Simulation summary

## pyroxene-type GaBiO3
full matrix elements in PBEsol, on HSE06's bands results
full-matrix-element electron mobility: 99 cm2/V·s

## I-WCu2S4
full matrix elements in PBEsol, on HSE06's bands results
full-matrix-element electron mobility: 42 cm2/V·s

## Zn2SrO3 (space group Immm)
full matrix elements in PBEsol, on HSE06's bands results
full-matrix-element electron mobility: 130 cm2/V·s
mobility of holes computed using the full matrix elements: 14 cm2/V·s

## InScO3 (space group R-3)
full matrix elements in PBEsol, on HSE06's bands results
full-matrix-element electron mobility: 170 cm2/V·s
mobility of holes computed using the full matrix elements: 7 cm2/V·s